First-principles data

ordered Pt4PdZn0.5Hg0.5 (space group I4/mmm)
functional: hybrid DFT (HSE06)
average DOS within approximately ±0.4 eV of the Fermi level: 0.817 states/eV per atom

Hf2Al (space group P-62m)
functional: PET-MAD-S 1.6 (machine-learned potential)
Hill shear modulus: 46.40 GPa
Young's modulus (Voigt–Reuss–Hill average): 120.0 GPa
elastic stiffness coefficient c11: 134.6 GPa
elastic stiffness coefficient c12: 56.78 GPa
elastic stiffness coefficient c13: 83.33 GPa
elastic stiffness coefficient c33: 178.6 GPa

SrPdO3 (space group P6322)
functional: SCAN+rVV10
remark: doubtful
electron effective mass: 2.10 m₀

Sr2In3Sn (space group Cm)
functional: DFT (r2SCAN)
average DOS within approximately ±0.2 eV of the Fermi level: 0.371 states/eV per atom
intraband plasma frequency ωp (isotropic average): 3.138 eV
direction-averaged ρλ: 28.60 10⁻¹⁶ Ω m²